- Hf atom dissolved interstitially in amorphous ZrB2, relaxed from the largest voids, site-averaged: PBEsol on r2SCAN geometries (remark: the same calculation in r2SCAN missed its lab check; a learned potential made the glass; other atoms move most in some hops; the glass settled further at some sites; single hops understate the barrier to diffusion) barrier of the easiest single hop 4.17 eV, solution energy at the easiest hop's saddle (against bulk Hf) 4.14 eV